Computed values

- In$_{6}$GaBi [P4/mmm, No. 123], silicon atom occupying an indium lattice site (SiIn) (next to 4 Ga and 8 In), 1 in 24: GGA-PBEsol (remark: doubtful) density of states within about 0.4 eV of the Fermi energy 0.415 states/eV per atom